DFT results

Crystal & Symmetry & System & Method & Remark & Result \\
\hline
Zn2HfSnO6 & No. 146 & - & r²SCAN+D3(BJ)-ATM & doubtful & hole effective mass mh* harmonically averaged over directions 2.165 mₑ \\
Fe6BSiGe & No. 174 & - & DFT-HSE06 & - & net spin moment 1.64 μB per atom \\
ordered Sn0.25Ge0.75 & No. 160 & +1% biaxial strain in the (0001) plane & vdW-DF3-opt2 & - & mean density of states in a window of roughly ±0.2 eV centred on EF 0.084 states/eV per atom \\
IrSb3 & Im-3 & -1.6% biaxial strain in the (111) plane & DFT-r2SCAN & without LO-TO splitting & ω_max(Γ) 219 cm⁻¹ \\
Hf4N4At3Br & Fmm2 & - & HSE06+D3(BJ) & - & volume per atom 23.2 Å3/atom \\
CsAgPo & P4/nmm & - & DFT-PBEsol & without LO-TO splitting & ω_max(Γ) 95 cm⁻¹ \\
ordered Mg0.2Hg0.4Zn0.4Se & No. 119 & - & DFT-r2SCAN & - & lattice constant a 4.178 angstrom; cell length c 29.79 angstrom; density 6.074 g cm⁻³; mean NN distance 2.538 angstrom \\
Sc8Te7S5 & C2 & - & DFT-r2SCAN & - & density 4.437 g cm⁻³; mean NN distance 2.668 angstrom; lattice constant a 10.84 angstrom; b 8.149 angstrom; cell length c 13.11 angstrom; conventional unit cell angle β 114.1 ° \\
InAlWO6 & No. 163 & - & r²SCAN+D3(BJ) & - & volume per atom 10.9 Å3/atom \\
Sr2MgPbS4 & No. 10 & - & DFT-HSE06 & - & calculated band-gap energy 2.86 eV \\
CsRb2KS2 & P-4m2 & +3.6% uniaxial strain along [100] & DFT-r2SCAN & - & calculated minimum vertical band gap 2.378 eV \\
ordered Mg0.5Cd0.5Se & No. 115 & - & DFT-PBEsol & without LO-TO splitting & ω_max(Γ) 281 cm⁻¹ \\
Cs2PoCl6 & No. 225 & - & DFT-r2SCAN & - & CBM effective mass 0.69 mₑ \\
Fe4Pd5 & No. 139 & - & DFT-PBEsol & - & mean density of states in a window of roughly ±0.2 eV centred on EF 1.026 states/eV per atom; spin polarisation of the electronic states near the Fermi level -62.21 %; highest spin magnetic moment among all atomic sites 2.936 μ_B \\
Cu3In & Pm-3m & - & M06-SX & - & mean density of states in a window of roughly ±0.2 eV centred on EF 0.204 states/eV per atom; mean magnitude of the group velocity on the Fermi surface 15.94 10⁵ m/s \\
ordered CdSe0.75Te0.25 & No. 156 & - & revPBE0 & - & calculated band-gap energy 1.70 eV \\